Simulation summary

gaseous HfF4(PMe3)⁻, doublet, anion of: tetrafluoro(trimethylphosphine)hafnium | ωB97X-D3(BJ) (remark: the ion is at best metastable) | widest angle at hafnium between Hf–F and Hf–P bonds: 161 deg